First-principles data

HfSn$_{2}$O$_{6}$ in P-31m, #162
functional: MACE-MPA-0+D3(BJ) (machine-learned potential)
atomic volume: 12 Å³/atom

Mg6TeS5 in P31m
functional: DFT-PBEsol
atomic volume: 24 Å³/atom

ScAg$_{5}$ in P4/mmm, #123
functional: DFT-r2SCAN
atomic volume: 18 Å³/atom

MnIn in P6/mmm, #191
functional: DFT-r2SCAN
atomic volume: 21 Å³/atom

ordered In$_{0.5}$Al$_{0.5}$P$_{0.5}$As$_{0.5}$ in R3m, #160, (0001) biaxial strain, ε = -1%
functional: DFT-r2SCAN
atomic volume: 24 Å³/atom

Ti$_{4}$MoAl$_{3}$ in I4/mmm, #139
functional: OFR2
atomic volume: 16 Å³/atom

Rb2TeO4 in I4/mmm
functional: SCAN+rVV10
atomic volume: 16 Å³/atom

Pd$_{3}$Ag in Pmm2, #25
functional: DFT-HSE06
atomic volume: 16 Å³/atom

MnCo$_{2}$Ga$_{3}$ in P4/mmm, #123
functional: DFT-r2SCAN
atomic volume: 12 Å³/atom

Hf$_{2}$ZrN in C2, #5
functional: PET-OMat-S (machine-learned potential)
atomic volume: 18 Å³/atom

W$_{3}$Cr in Fm-3m, #225
functional: AM05
atomic volume: 15 Å³/atom

SnPbGe2Si8 in P1
functional: DFT-PBEsol
remark: doubtful: it relaxed to a cell whose proportions differ from the given one's by over 8%
atomic volume: 23 Å³/atom

ordered Mg$_{0.2}$Cd$_{0.8}$O in I-4, #82, uniaxial [001] strain of -0.75%
functional: DFT-r2SCAN
atomic volume: 15 Å³/atom

Ta$_{2}$Mo in C2/m, #12
functional: vdW-DF-cx
atomic volume: 17 Å³/atom

Ag2CdTiS2Se2 in Fmm2
functional: SevenNet-l3i5 (machine-learned potential)
atomic volume: 26 Å³/atom

MgMnNi4Au2N2 in I4/mmm, No. 139
functional: HSE12s
remark: not the ground state; doubtful
atomic volume: 12 Å³/atom